Simulation summary

compound  symmetry  case  theory  remark  d$_{min}$(P–N), q = -4 [Å]  displacement of P from the lattice site in charge state -4 [Å]
Al$_7$BN$_8$  Cm, #8  P$_\text{B}$ center, chemically ordered alloy  hybrid DFT (HSE06)  this charge state isn't settled  1.86  0.68